compound; space group; system; method; remark; result
Sr2BeSb2 (011); Pnma, No. 62; -; r2SCAN+rVV10; -; ionisation energy 3.40 eV
MgThGe3O9; R-3; -; r2SCAN; -; r2SCAN electronic dielectric constant 3.73
Zr2GeTe2; P-3c1, No. 165; -; r2SCAN+D4; -; net magnetic moment μ 0.00 μ_B/atom
Mg2SnSe4; P2/m, No. 10; Ag interstitial; r2SCAN+rVV10; -; total magnetic moment of the cell with one extra Ag atom relative to the pristine cell 0.00 μ_B
Ca3MgS4 (210); Pm-3m, No. 221; -; r2SCAN+rVV10; -; E_surf 0.83 J/m²
KNaBiCu4O8; Pc, No. 7; -; r2SCAN; the magnetic order is undecided; "maximum on-site magnetic moment 0.34 μ_B; volume magnetization μ0M 0.06 T; Fermi-level spin polarization magnitude 98 %; ferromagnetic stabilization energy relative to the lowest competing magnetic order -0.2 meV per magnetic atom"
W16Mo15Ga; Immm, No. 71; -; r2SCAN; -; "shear modulus 138 GPa; elastic modulus (E) 357 GPa"
CrOF; P-3; -; r2SCAN+U+rVV10; -; "maximum on-site magnetic moment 2.39 μ_B; volume magnetization μ0M 0.00 T; ferromagnetic stabilization energy relative to the lowest competing magnetic order -27 meV per magnetic atom"
NiCo3Sn6Te6; R-3, No. 148; -; r2SCAN; the magnetic order is undecided; net magnetic moment μ 0.06 μ_B/atom
Hf12O23 (2-21); P1, No. 1; -; r2SCAN; may be polar; E_surf 1.39 J/m²
BeScAlO4; Pnma, No. 62; -; r2SCAN; -; "shear modulus 82 GPa; elastic modulus (E) 213 GPa"
GdHg8P15; P1, No. 1; -; r2SCAN+rVV10; -; "density ρ 6.86 g/cc; decomposition energy (negative if stable) 123 meV/atom; cohesion energy 2.68 eV/atom"
HgZnSi2As4; I-4, No. 82; neutral vacant Zn site; r2SCAN; -; vacancy-induced Δμ_tot 0.00 μ_B
Hf4Sb2N3 (0001); P-3m1, No. 164; -; r2SCAN; -; E_surf 0.05 J/m²
layered perovskite La2Ti2O7; P21, No. 4; -; r2SCAN+U; -; net magnetic moment μ 0.00 μ_B/atom
Y5Sc2S8; Immm; -; r2SCAN; -; "shear modulus 55 GPa; elastic modulus (E) 136 GPa"